Calculated properties

At the binary-encounter-Bethe (BEB) theory on G0W0 levels//ωB97X-D3(BJ) level, gaseous Mg(OH)2 (name: dihydroxomagnesium) (remark: not checked against measurements) shows a total electron-impact ionization cross section at 12 eV of 0.278 Å², a total electron-impact ionization cross section at 15 eV of 1.18 Å², a total electron-impact ionization cross section at 20 eV of 2.65 Å², a total electron-impact ionization cross section at 30 eV of 4.64 Å², a total electron-impact ionization cross section at 50 eV of 6.40 Å² and a total electron-impact ionization cross section at 70 eV of 6.87 Å².
At the binary-encounter-Bethe (BEB) theory on G0W0 levels//ωB97X-D3(BJ) level, gaseous GaCl3(py) (name: trichloro(pyridine)gallium) (remark: not checked against measurements) shows a total electron-impact ionization cross section at 12 eV of 0.675 Å², a total electron-impact ionization cross section at 15 eV of 3.85 Å², a total electron-impact ionization cross section at 20 eV of 9.48 Å², a total electron-impact ionization cross section at 30 eV of 17.4 Å², a total electron-impact ionization cross section at 50 eV of 23.8 Å² and a total electron-impact ionization cross section at 70 eV of 25.2 Å².
According to binary-encounter-Bethe (BEB) theory on G0W0 levels//ωB97X-D3(BJ), gaseous ReO3Br (name: bromotrioxorhenium) (remark: not checked against measurements) has a total electron-impact ionization cross section at 12 eV of 0.00130 Å², a total electron-impact ionization cross section at 15 eV of 1.01 Å², a total electron-impact ionization cross section at 20 eV of 3.65 Å², a total electron-impact ionization cross section at 30 eV of 7.49 Å², a total electron-impact ionization cross section at 50 eV of 11.0 Å² and a total electron-impact ionization cross section at 70 eV of 12.1 Å².
At the binary-encounter-Bethe (BEB) theory on G0W0 levels//ωB97X-D3(BJ) level, gaseous BH2(SiMe3) (name: (trimethylsilyl)borane) (remark: not checked against measurements) shows a total electron-impact ionization cross section at 12 eV of 0.554 Å², a total electron-impact ionization cross section at 15 eV of 2.25 Å², a total electron-impact ionization cross section at 20 eV of 6.32 Å², a total electron-impact ionization cross section at 30 eV of 11.8 Å², a total electron-impact ionization cross section at 50 eV of 15.7 Å² and a total electron-impact ionization cross section at 70 eV of 16.2 Å².